Simulation summary

When Al2O3 (phase not stated) is measured, the mean surface energy is 0.905 J/m² (face). We ran rigid-ion Morse (force field) on a (110)-oriented θ-Al2O3 surface (5.7 Å thin film) and found that its surface energy is 2.60 J/m². We ran DFT-PBE on a (110)-oriented Na2CdPb surface [F-43m, no. 216] (10.6 Å thin film) and found that its surface energy is 0.31 J/m². When a (010)-oriented NiAuSn8 surface [C222, no. 21] (17.1 Å thin film) is calculated with DFT-PBEsol (remark: doubtful: it includes the strain energy of another functional's geometry), the surface energy is 0.57 J/m². We ran DFT-PBEsol on a (111)-oriented L12 Fe3Ga surface [Pm-3m, no. 221] (4.2 Å thin film) and found that its surface energy is 2.16 J/m². When the (001) surface of IrO2 [P42/mnm] (4.8 Å film) is calculated with DFT (LDA), the surface energy is 3.51 J/m². We ran SevenNet-l3i5 (machine-learned potential) on a (110)-oriented CaF2-type CoSi2 surface (5.6 Å thin film) and found that its surface energy is 1.68 J/m². When a (100)-oriented RbO surface [Immm, no. 71] (12.5 Å thin film) is calculated with MACE-MPA-0 (machine-learned potential), the surface energy is 0.37 J/m². When a (100)-oriented CaGa surface [Cmcm, no. 63] (5.9 Å thin film) is calculated with DFT-PBEsol, the surface energy is 0.76 J/m².